HSE06 band edges on the r2SCAN+rVV10 line-up run on t-KNbO3(001) (space group P4mm) between VN(001) electrodes in short circuit, 17 cation planes thick, ending in KO, rock-salt VN strained to fit the film, abrupt single-domain model, polarity named as it started (remark: this method missed its lab check; the film lost most of its polarization as it relaxed; carriers spilled into the film in r2SCAN+rVV10, so barriers and fields reflect a pinned band edge, not the interface; rough, as the potential in the film isn't linear) finished: electron SBH at the interface on the tail side of the polarization vector = -0.29 eV, Schottky barrier for electrons ΦBn (P toward the contact) = -0.31 eV, p-type SBH (polarization away from the interface) = 3.16 eV, depth of the valence-band maximum below the electrode Fermi level (P toward the interface) = 3.18 eV
PBEsol ΔSCF on HSE06 geometries run on amorphous SiO2 on amorphous InGaZnO4 (model 2), mean line of the regular O atoms inside the amorphous SiO2 in a stack (remark: one small model of the interface; includes this model's interface dipole) finished: EB(O 1s) with respect to the VBM of a-InGaZnO4, calibrated with a single experimental peak = 530.80 eV
r2SCAN+rVV10 run on β-Si3N4(0001) with 6.0 OH and 6.0 NH per nm², reaction O-[C3H9Si]* + HfCl4 → O-HfCl3* + [C3H9Si]Cl at a full inhibitor layer of (dimethylamino)trimethylsilane (bound by SiMe3(NMe2) + H* → SiC3H9* + C2H7N; 2.0 per nm²), less one molecule per cell,, 1.50 nm² cell (remark: the slab has a lower form) finished: q_Bader of the reacting O atom at the transition state = -1.55 e, q_Bader of the reacting Si atom at the transition state = 2.86 e, q_Bader of the reacting Hf atom at the transition state = 2.56 e, q_Bader of the reacting Cl atom at the transition state = -0.69 e
harmonic transition-state theory on RPBE//rev-vdW-DF2 run on SiHCl3(a) → SiHCl2(a) + Cl(a) on the Mo(110) facet (remark: the path may rise further; it probably has a faster way to split; only an estimate, as no saddle converged; further bonds break past the saddle) finished: log10 of the reverse reaction rate per site in s⁻¹ at unit coverages and 300 °C = -11.4, log10 γ at 300 °C, γ = reaction probability per gas-surface collision = -8.5
r2SCAN+rVV10 run on otherwise hydrogen-terminated 4H-SiC(0001) surface with steps one bilayer high, reaction SiH2(g) + CH3* → CH2(SiH3)* (insertion in a surface bond) at a surface C atom at a step's edge, a neighbouring C bears H, 2.62 nm² cell (remark: not checked against measurements) finished: ΔE‡ (from the adsorbed state) = 1.05 eV, Ea,rev = 2.73 eV
ωB97M-V//ωB97X-D3(BJ) run on dissociative electron capture by gaseous W(CO)2(N2) to form the W(CO)(N2)⁻ anion and neutral CO (remark: not checked against measurements; spin-contaminated) finished: thermodynamic threshold (T = 0 K) = 0.99 eV
ωB97M-V/SMD//B3LYP-D4 run on the aqueous cleavage of the Si-Sn bond of SiF3-SnH3 (a cluster model of SiGeSn) by HF2⁻, 3 further explicit waters, etchant at 1 mol/L, associative path (remark: this method missed its lab check; no saddle was found, so a constrained structure stands in for it) finished: electronic energy change from the separated reactants to the first transition state (forming the Si-F bond) = -25.8 kJ mol⁻¹
r2SCAN run on InGaZnO4 (P2/m, No. 10), complex of Si incorporated on the Ga sublattice and N incorporated on the O sublattice, Ga and Zn ordered in rows, charge +1, C1 symmetry, local vibrational mode: the 2nd highest of 4, shared by the defect's N and Si (remark: its lab check passed, but had no case like this) finished: ²⁸Si→³⁰Si isotope shift of the harmonic frequency for the defect's Si atom = -11.1 cm^-1, isotopic shift in harmonic frequency on replacing the defect's ¹⁴N with ¹⁵N = -6.5 cm^-1, change in harmonic vibrational frequency on ¹⁸O labelling of one ¹⁶O lying 1.67 Å from the Si of the defect = -10.2 cm^-1
r2SCAN molecular dynamics run on initially bare W(110), then modified (added O: 7.1 per nm²), recoil ejection of O from the surface, kick along the outward normal to the O atom, which has 3 O-W bonds to the surface and is outermost, 0.85 nm² cell at 0 K (remark: this method missed its lab check on differences between elements' cohesive energies) finished: recoil energy threshold = 7.54 eV, recoil threshold in units of the frozen-atom removal energy = 1.02
transition-state theory on optB88-vdW//r2SCAN+rVV10 run on amorphous TiO2 at a coverage of 4.1 OH/nm² after conversion of one O-H* site to O-Ru(CO)3(tmm·H)* by Ru(tmm)(CO)3 with no gaseous byproduct, reaction Ru(CO)3(tmm·H)* + H2 → RuH(CO)3(tmm·H)* + H* (with that H on an atom that held the fragment, and then RuC7H8O3 leaves to the gas), 1.46 nm² cell, gas at 10 Pa (remark: not checked against measurements; a lower path may exist; an upper limit; one patch of a glass that a learned potential made) finished: base-10 logarithm of the per-site net rate in s⁻¹ at 150 °C, assuming no competing reactions = -10.4, base-10 logarithm of the per-site net rate in s⁻¹ at 250 °C, assuming no competing reactions = -7.7, base-10 logarithm of the per-site net rate in s⁻¹ at 350 °C, assuming no competing reactions = -6.0, base-10 logarithm of the per-site net rate in s⁻¹ at 450 °C, assuming no competing reactions = -4.7
PBE0-D3(BJ)//ωB97X-D3(BJ) run on gas-phase dissociative electron attachment e⁻ + BH3(PMe3) → BH2(PMe3)⁻ + H (remark: not checked against measurements) finished: thermodynamic threshold (T = 0 K) = 3.91 eV
TASK on r2SCAN geometries run on hexagonal SiC (4H, P6₃mc) with 1.0×10²¹ In atoms/cm³ occupying 2.08% of the Si positions, periodic array of neutral dopants, site beside 4 C (hexagonal), at the undoped r2SCAN lattice, site symmetry 3m, no spin-orbit coupling (remark: not checked against measurements; another form is close in energy, and other methods may prefer it) finished: doping-induced shift of the lowest VBM-derived level = -0.374 eV, spectral weight of the lowest sublevel of the split valence band edge = 19 %, doping shift ΔEv of the second-lowest-energy component of the split VB edge = 0.127 eV, spectral weight of the second-lowest sublevel of the split valence band edge = 77 %
rev-vdW-DF2 run on H loss from CH3C* to give CH2C* and H* on the N-terminated (10-11) facet of epsilon-TaN (remark: this method missed its lab check; the barrier may be too low, as DFT didn't follow the whole path; the saddle is mainly another motion than the bond's breaking) finished: activation energy from the adsorbed reactant = 0.83 eV
transition-state theory on ωB97M-V//r2SCAN+rVV10 run on a-SiO2 (4.1 OH/nm²), reaction O-H* + Hf(OiPr)4 → O-Hf(OiPr)3* + iPrOH (Hf(OiPr)4 = tetraisopropoxohafnium) at a full inhibitor layer of (dimethylamino)trimethylsilane (bound by SiMe3(NMe2) + H* → SiC3H9* + C2H7N; 2.8 per nm²), less one molecule per cell,, 1.45 nm² cell, gas at 10 Pa (remark: not checked against measurements; crowded by its periodic images; from a constrained structure, not a true saddle; one patch of a glass that a learned potential made; the slab has a lower form; with estimated vibrations) finished: Arrhenius activation energy referenced to the adsorbed state at 250 °C = 0.05 eV, log10 of the surface reaction rate constant relative to the adsorbed state, k in s⁻¹, T = 250 °C = 10.3
ωB97X-D3(BJ) run on gaseous Ni(EtCp)F⁻, doublet, anion of: (ethylcyclopentadienyl)fluoronickel finished: smallest nickel–carbon internuclear separation (central atom to ligand) = 2.050 Å, longest Ni–C distance from the central atom to a ligand = 2.664 Å, internuclear separation R(Ni–F) = 1.845 Å, EtCp-Ni-F angle = 156 degrees
PBE0-D3(BJ)/SMD//B3LYP-D4 with no outer waters and a literature proton hydration energy run on aqueous equilibrium [GeCl(OH)3] + Cl⁻ + H⁺ ⇌ [GeCl2(OH)2(H2O)] (remark: not checked against measurements, and ωB97M-V/SMD's mean absolute error on binding constants is 8.1 log units) finished: log K at 25 °C = 1.6
PBEsol on rescaled r2SCAN geometries run on NiAl (Pm-3m, No. 221), Br at a vacancy trap on the Al sublattice, Br next to 8 Ni and 6 Al, including the vacancy's formation, Br taken from Br2 gas, removed Al referred to the pure element (remark: not checked against measurements) finished: solution energy without ZPE correction = 3.76 eV, E_sol incl. r2SCAN ZPE = 3.77 eV
HSE06 run on Si2ON2 (Cmc21), interstitial Mo (remark: a lower state may be missing; less sure for a partly filled d or f shell; a charge may not be stable; the host's gap may be too narrow; this method missed its lab check) finished: (+/0) donor level above the valence band = 4.11 eV, (+/0) donor level below the conduction band = 2.48 eV, (0/-) acceptor level above the valence band = 4.21 eV, (0/-) acceptor level below the conduction band = 2.39 eV
r2SCAN+rVV10 run on otherwise adsorbate-free Si(001)-(2×1), reaction OH* → O* + H* (decomposition of an adsorbed fragment; the group's H moves to a surface Si atom that is two bonds from its site, and its O atom bonds to a surface Si atom that is bonded to its site) at the two atoms of one dimer (Si-OH and Si-H), 2.36 nm² cell finished: new H-Si bond length in the product = 1.49 Å, new O-Si bond length in the product = 1.66 Å
transition-state theory on r2SCAN+rVV10 run on clean (111) surface of copper, reaction Ru(tmm)(CO)3 → Ru(tmm)(CO)2* + CO* (Ru(tmm)(CO)3 = tricarbonyl(trimethylenemethane)ruthenium) at a full inhibitor layer of diethyl sulfide (bound by Et2S → C4H9S* + ½ H2; 2.7 per nm²), less one molecule per cell,, 1.48 nm² cell, gas at 10 Pa (remark: not checked against measurements; the inhibitors move aside, over an unknown barrier; with estimated vibrations) finished: Arrhenius activation energy referenced to the adsorbed state at 250 °C = 0.37 eV, log10 of the prefactor of the reaction from the adsorbed state in s⁻¹ at 250 °C = 13.1, log10 of the surface reaction rate constant relative to the adsorbed state, k in s⁻¹, T = 250 °C = 9.5, common logarithm of the rate coefficient for the reverse process (per second) at 250 °C = 7.8, log10 of forward reaction events per site per second at 250 °C, disregarding the reverse reaction = 4.1
r2SCAN run on a-In–Ga–Zn–O with cation ratio In:Ga:Zn = 4:1:1, O atom (bonded to 1 In, 2 Ga and 1 Zn; 3.65 Å from the defect) at interstitial H (charge +1; as a hydroxyl; nearest metals In at 2.3 Å, In at 2.6 Å, Zn at 2.6 Å, In at 2.6 Å and In at 2.8 Å) (remark: not checked against measurements; a learned potential made the glass; without the cell's charged background, about 0.2 eV higher per unit of positive charge; with the core hole its sign may differ) finished: initial-state O 1s core-level shift (CLS) from the mean O binding energy in the defect-free film = 0.43 eV, O 1s binding energy shift in the initial-state approximation, relative to the same atom without the defect = 0.05 eV
r2SCAN on r2SCAN+rVV10 geometries run on a free-standing (001) film of 2 cation layers cut from non-polar orthorhombic (Pbcn) Hf0.5Zr0.5O2, indexed on a 5.0 × 5.7 × 5.2 Å cell, Hf and Zr in alternate planes, bare (remark: not checked against measurements; the film left that phase as it relaxed, and what it became depends on the search) finished: slab energy in excess of the bulk crystal divided by the total area of both surfaces = 1.377 J m⁻², energy with respect to the bulk monoclinic (P21/c) phase = 1318.4 meV per cation, magnitude of the vacuum-level offset between the two faces = 0.00 eV
detailed balance with unit sticking on rev-vdW-DF2 run on Al(N(CH3)2)2(CH3O) adsorbed on Al-terminated Al3Ta(110) (remark: this method missed its lab check on binding energies) finished: base-10 logarithm of the desorption rate constant in s⁻¹ at 200 °C = -14.2, base-10 logarithm of the desorption rate constant in s⁻¹ at 300 °C = -8.0, base-10 logarithm of the desorption rate constant in s⁻¹ at 400 °C = -3.7
PBEsol run on hydroxyl-terminated α-Al2O3(0001) (15.3 μ-OH/nm²), band of the bend of OH bonded to two Al (the highest in wavenumber of 4 such; one mode per cell) at the reacting site before the step O-H* + SiMe3Cl → O-SiMe3* + HCl, 1.4 nm² cell (remark: not checked against measurements) finished: IR intensity per cell with the field normal to the surface = 16 km/mol
B2GP-PLYP-D3(BJ)//ωB97X-D3(BJ) run on the gas-phase dissociative ionization e⁻ + ScCl2(NHMe) → ScCl(NHMe) + Cl⁺ + 2 e⁻ (remark: not checked against measurements) finished: thermodynamic threshold (T = 0 K) = 18.29 eV
ωB97M-V without VV10//ωB97X-D3(BJ) run on gaseous HfCl3(acac), name: (acetylacetonato)trichlorohafnium finished: molecular dipole moment = 8.02 D
r2SCAN+rVV10 run on a-LaAlO3, reaction La-O + H2O → La-OH + H-O of one molecule with one La-O bond, at one 2.5 Å bond picked for a low transition state, with the attacked La bonded to 6 O, and the leaving O to 1 Al and 3 La at angles of 91°, 111° and 141° to the bond (remark: this method missed its lab check on reaction energies; a learned potential made the glass; other bonds change too; the search is unsure in glasses with a metal; the attacked bond doesn't fully break) finished: free energy change of the reaction at 25 °C with every gaseous species at 1 bar = -0.86 eV, free energy change of the reaction at 400 °C with every gaseous species at 1 bar = -0.25 eV, free energy change of the reaction at 900 °C with every gaseous species at 1 bar = 0.52 eV
LC-ωPBE-D3(BJ)/SMD//B3LYP-D4 with no outer waters run on aqueous conversion of [Ga(C10H12N2O8)]⁻ (distorted octahedral, singlet, ligand bound by 2 amine N and 4 carboxyl O) to [Ga(C10H12N2O8)(H2O)]⁻ (octahedral, singlet, ligand bound by 2 amine N and 3 carboxyl O), balanced by liquid water; ligand, in any protonation state: ethylenediaminetetraacetate (remark: not checked against measurements) finished: ΔG⦵ at 25 °C = 28.9 kJ mol⁻¹
RPBE + dilute-defect thermodynamics run on Ru2Al3 (I4/mmm, No. 139), Ru on the Al site, site of multiplicity 4 and symmetry 4mm (remark: not checked against measurements; uses lower magnetic states in which it wasn't relaxed) finished: apparent activation energy of defect formation at 300 °C in the perfectly stoichiometric compound = 1.80 eV, effective formation energy at 300 °C with 0.2 at.% excess Al = 3.57 eV, effective formation energy at 300 °C with 0.2 at.% excess Ru = 0.01 eV
PBE0-D3(BJ)//ωB97X-D3(BJ) run on gaseous OsCl4⁺, doublet, cation of: osmium tetrachloride finished: electronic energy of the S = 3/2 state relative to the S = 1/2 state = 0.18 eV
PBE0-D3(BJ)/SMD//B3LYP-D4 run on the aqueous cleavage of the Ge-O bond of GeCl3-OGeH3 (a cluster model of GeO2) by OH⁻, 3 further explicit waters, etchant at 1 mol/L, associative path (remark: this method missed its lab check; the change with temperature is unreliable) finished: base-10 logarithm of the per-bond Eyring rate in s⁻¹ at 80 °C and an etchant concentration of 1 mol L⁻¹ = 3.9
rev-vdW-DF2 run on HF adsorbed on Ru(0001) precovered with 9.8 F per nm², 1.02 nm² cell (remark: this method missed its lab check on clean surfaces; an adsorbed state may be short-lived) finished: energy of adsorption (negative = exothermic) = -0.73 eV